Calculated properties

HISS predicts that titanium substituting for hafnium neighboring hydrogen in an interstitial position in monoclinic hafnia (total magnetic moment 1 μB for q = -2 and 2 μB for q = -3) (remark: the pair isn't bound at some charges; such values missed their lab check) has a Franck–Condon energy EFC in final charge state -2, from the ground-state geometry of initial charge state -3 of 1.11 eV, a mean number of phonons emitted (Huang–Rhys factor) on relaxing in charge state -2 from the charge -3 geometry of 19, a 1D effective phonon energy ħΩ, charge -2, -2/-3 CCD of 53 meV, a Franck–Condon energy EFC in final charge state -3, from the ground-state geometry of initial charge state -2 of 1.08 eV, a mean number of phonons emitted (Huang–Rhys factor) on relaxing in charge state -3 from the charge -2 geometry of 20 and a 1D effective phonon energy ħΩ, charge -3, -2/-3 CCD of 48 meV.

HSE06-D3(BJ)//r²SCAN+rVV10 gives the ligand transfer F* + HCl → Cl* + HF, which hands Cl to a top Al atom (originally bonded to 5 F) on α-AlF3(01-12), five-coordinated site (surface unit cell of 1.92 nm²) (remark: not checked against measurements) a relative energy of the most stable bound configuration found, referenced to the separated reactants of -1.19 eV.

HSE06 gives bismuth substituting for silicon in sinoite (disilicon dinitride oxide) (total magnetic moment 1 μB for q = 0 and 0 μB for q = -1) (remark: such values missed their lab check) a luminescence band width at 0 K for capture of an electron by the defect with charge 0 of 0.47 eV and a full width at half maximum of the emission band at 0 K for hole capture at charge -1 of 0.49 eV.

LDA predicts that Sc-substituted polar orthorhombic ZrO2 with Sc on 12.5% of cation sites and 3.12% of the O sites vacant to compensate it ((111)-oriented film, ε = 0% (biaxial), one Zr28Sc4O62 special quasirandom structure, monodomain, x1 along the long cell axis, x3 along P referenced to fluorite) (remark: not checked against measurements; the polar phase is strongly distorted) has a stiffness matrix element C11 of 314 GPa, a stiffness matrix element C22 of 414 GPa, a stiffness matrix element C33 of 417 GPa, a stiffness matrix element C23 of 143 GPa, a stiffness matrix element C13 of 107 GPa and a stiffness matrix element C12 of 144 GPa.

ωB97X-D3(BJ) predicts that the transition state of the gas-phase ligand exchange GeCl4 + GeH4 → GeHCl3 + GeH3Cl (singlet path) has a length of the breaking Ge–Cl bond of 2.30 angstrom, a breaking-bond Ge-Cl MBO of 0.67, a length of the breaking Ge–H bond of 1.79 angstrom, a breaking-bond Ge-H MBO of 0.39, an incipient Ge–H bond distance of 1.68 angstrom and a MBO of the forming Ge–H bond of 0.51.

HSE06 predicts that Se on O's site in HfZrO4 (P-1) (an ordered alloy, on the 2i site with 1 Hf + 2 Zr + 1 O neighbours at a mean 2.20 Å) (remark: the host's gap may be too narrow) has a (+4/+2) CTL above the VBM of 1.65 eV, a (+4/+2) CTL below the CBM of 3.80 eV, a (+2/0) CTL above the VBM of 2.33 eV and a (+2/0) CTL below the CBM of 3.11 eV.

r2SCAN gives an O atom (bonded to 2 In and 2 Zn; 2.98 Å from the defect) at interstitial H (charge -1; as a hydroxyl; nearest metals Zn at 2.4 Å, In at 2.5 Å, Zn at 2.8 Å, Zn at 2.8 Å and Zn at 2.9 Å) in amorphous In-Zn oxide (In:Zn = 2:1) (remark: such values missed their lab check; a learned potential made the glass; it may ionize in a larger cell; metals trap two of the electrons, and in HSE06 such forms are almost never as stable as charge +1; includes a lasting rearrangement of the glass) a ¹⁷O quadrupole coupling constant (C_Q) of 2.29 MHz and a quadrupolar asymmetry parameter ηQ of 0.85.

PBEsol on r²SCAN+rVV10 geometries predicts that a (001)-oriented BaTiO3/BaZrO3 perovskite superlattice (3:1 layering, zero stress, Pmc21, pc axes labelled a ≤ b) (remark: not checked against measurements) has a site-averaged aa component of the Zr Born effective charge tensor of 6.30 e, an average Zr Born charge Z* parallel to b of 6.30 e, an average Born effective charge of Zr along the c axis of 6.87 e, a site-averaged aa component of the O Born effective charge tensor of -2.80 e, an average O Born charge Z* parallel to b of -2.80 e and an average Born effective charge of O along the c axis of -3.07 e.

RPBE on rescaled r²SCAN geometries gives a freestanding (110) thin film (t = 1.12 nm) of cubic W (tungsten) (Im-3m, No. 229) (5 atomic planes, ordered array of 7 N adatoms per nm² on the upper surface, at 300 K, current flow in the [001] direction) (remark: not checked against measurements) a ballistic conductance per unit width for a Fermi level shift of -0.2 eV of 12.0 G₀/nm, a ballistic conductance per unit width for a Fermi level shift of -0.1 eV of 12.3 G₀/nm, a ballistic conductance per unit width for a Fermi level shift of +0.1 eV of 10.6 G₀/nm and a ballistic conductance per unit width for a Fermi level shift of +0.2 eV of 10.8 G₀/nm.

harmonic transition-state theory on r²SCAN+rVV10//rev-vdW-DF2 predicts that the Rh(111) surface step H2O(a) → OH(a) + H(a) (1.9 MeCp/nm² preadsorbed) (1.57 nm² surface supercell) (remark: the same calculation in rev-vdW-DF2 missed its lab check on clean surfaces' barriers; the slab's lower magnetic state isn't used) has a log10 of the forward rate constant in s⁻¹ at 200 °C of 5.7, a log10 of the forward rate constant in s⁻¹ at 300 °C of 6.7, a log10 of the forward rate constant in s⁻¹ at 400 °C of 7.4, a base-10 logarithm of the per-site reverse rate constant in s⁻¹ at 300 °C and unit coverages of 5.4 and a log10(reaction probability per collision from the gas) at 300 °C, site blocking by the layer ignored of -3.4.

PBEsol predicts that the antipolar o-phase of Hf0.5Zr0.5O2 with space group P 2_1/b 2_1/c 2_1/a (Pbca) (Hf16Zr16O64 SQS supercell, one configuration, matched to the polar phase's (101) plane at +3% biaxial strain, own lowest-energy orientation) (remark: not checked against measurements) has a ΔE relative to the polar Pca2_1 film of -5.1 meV per formula unit.

HSE06 gives a Si atom (bonded to 3 Si at 2.32 to 2.34 Å; 0.0 Å from the defect's centre; 1.0 Å into the Si0.75Ge0.25 from the interface) at a Si dangling bond (backed by three Si, a centre of the Pb family) (charge 0; spin moment 1 μB; 1.0 Å into the Si0.75Ge0.25 from the interface) in a stack of SiO2/Si0.75Ge0.25(110) system with the in-plane lattice parameter fixed to that of Si (remark: one small model of the interface) a net charge on Si from ground-state IAO population analysis of -0.10 e.

HSE06 on r²SCAN geometries predicts that an O atom (bonded to 3 Ga and 1 Zn at 1.85 to 2.14 Å) in amorphous In-Ga-Zn oxide (In:Ga:Zn = 1:2:1) (defect-free, quenched sample 7) (remark: such values missed their lab check; a learned potential made the glass) has a ¹⁷O quadrupole coupling constant (C_Q) of -2.45 MHz.

B2GP-PLYP-D3(BJ)//ωB97X-D3(BJ) gives the gas-phase dissociative ionization e⁻ + As(NEtMe)2(OH) → As(NEtMe)2⁺ + OH + 2 e⁻ (remark: not checked against measurements) a thermochemical threshold Eth(0 K) of 9.21 eV.

TASK on r²SCAN geometries predicts that β-Ga2O3 (C2/m) with As on 8.33% of the Ga sites (3.2×10²¹ cm⁻³) (periodic array of neutral dopants, site beside 6 O, at the undoped r2SCAN lattice, site symmetry m, no spin-orbit coupling) (remark: not checked against measurements) has a zone-folding-corrected conduction-band group velocity relative to the undoped band's, at the Fermi level that one electron per dopant would give of 0.92, an unfolded conduction-band spectral weight at the Fermi level expected for one electron per dopant of 78 %, a fraction of conduction-band weight on arsenic at the level one electron per dopant would fill to of 5.6 % and a projection of the pristine host conduction band onto the atom the dopant replaces, at the Fermi energy assuming one electron per dopant of 4.1 %.

harmonic transition-state theory on r²SCAN+rVV10//rev-vdW-DF2 predicts that the reaction Mo((CH3)3CN)2(N(CH3)2)2* → Mo((CH3)3CN)2(N(CH3)2)* + N(CH3)2* on Mo(110) precovered with 4.6 CO per nm² (1.75 nm² cell) (remark: the same calculation in rev-vdW-DF2 missed its lab check on clean surfaces' barriers; may be too fast, as any rise to the separated fragments isn't counted) has a log10 of the forward rate constant in s⁻¹ at 200 °C of 5.3, a log10 of the forward rate constant in s⁻¹ at 300 °C of 6.6 and a log10 of the forward rate constant in s⁻¹ at 400 °C of 7.6.

ωB97X-D3(BJ) predicts that the first-order saddle point on the gas-phase protolysis pathway from PtF5I + HI to PtF4I2 + HF (2-step triplet route, step 2) has an order of the additional fluorine-hydrogen bond between the two reacting species from Mayer analysis of 0.14, a Hirshfeld group charge Q of the atoms originating from the first reactant of -0.65 e and a fragment spin population of reactant 1 of 0.43.

HSE06-D3(BJ)//r²SCAN+rVV10 predicts that the reaction PH2* → PH* + H* (decomposition of an adsorbed fragment; the group's H moves to a surface Si atom that is two bonds from its site) at the two atoms of one dimer (Si-PH2 and Si-H) on otherwise clean Si(001)-2×1 with one C atom occupying the closest equivalent top site that is not bonded to the site (surface cell area 2.36 nm²) (remark: not checked against measurements; a bare dimer is flat rather than buckled in some state) has a reaction energy of 0.30 eV and a reaction energy for forming the product at the most favorable site found of -0.41 eV.

r²SCAN+rVV10 gives the band of the S-H stretch of SH bonded to Mo (one mode per cell) at the reacting site after the step O-MoCl4* + H2S → O-MoCl3(SH)* + HCl (earlier: MoCl5 binds at O-H and loses Cl as HCl) on α-cristobalite SiO2(101) with 4.9 single silanols per nm² (1.6 nm² cell) (remark: such values missed their lab check in r2SCAN+rVV10; the product may have lower forms) a harmonic normal-mode frequency of 2616 cm⁻¹, an anharmonic wavenumber estimated from a Morse potential of 2509 cm⁻¹ and a harmonic frequency ω of the deuterated analog (D for H) of 1878 cm⁻¹.

r²SCAN with HSE06 band edges gives rhodium substituting for beryllium in bromellite (beryllia) (remark: less sure for a partly filled d or f shell; an unsure finite-size correction; the carriers may be the host's own; a charge may not be stable; the host's gap may be too narrow) a (+3/+2) CTL above the VBM of 0.53 eV and a (+3/+2) CTL below the CBM of 9.03 eV.

r²SCAN+rVV10 predicts that the ligand transfer F* + CF3COOH → CF3COO* + HF, which hands CF3COO to a top Li atom (originally bonded to 5 F) on LiF (100) (surface unit cell of 1.18 nm²) (remark: the ligand ends on another atom) has an O-Li distance in the product between the atoms that were meant to bond of 3.86 angstrom.

r2SCAN gives the antipolar Pbca phase of Hf0.5Zr0.5O2 with K substituted on 6.25% of the cation sites and 4.69% of the O sites vacant for charge compensation (cell and ions relaxed to zero stress, single Hf15Zr15K2O61 SQS cell) (remark: not checked against measurements) a shortest pseudocubic lattice parameter of 5.019 angstrom, a median of the three pseudocubic lattice parameters of 5.145 angstrom and a longest pseudocubic axis of 5.268 angstrom.

RPBE//rev-vdW-DF2 gives the reaction HCOOH* → HCO* + OH* on Ru(10-15) precovered with 1.8 acac per nm² (1.69 nm² cell, acac: acetylacetonate) (remark: the clean surface's value is doubtful; the clean surface's cell may differ in width) a transition-state destabilisation relative to the clean surface, both energies referenced to the gas (positive = less stable) of 0.24 eV.

r²SCAN+rVV10 gives the etch step (*Ge)3GeF + MeOH(g) → (*Ge)3Ge(OCH3) + HF(g) (MeOH replacing F) on F-terminated Ge(111) with one F per top-layer Ge atom (surface unit cell of 1.25 nm²) (remark: this method missed its lab check on barriers) a forward activation barrier starting from the adsorbed reactant of 0.46 eV, a transition state energy with respect to the separated reactants of -0.23 eV, a reverse barrier from the adsorbed products of 0.33 eV and an Ea,overall (largest rise from any state to a later one, incl. desorption) of 0.65 eV.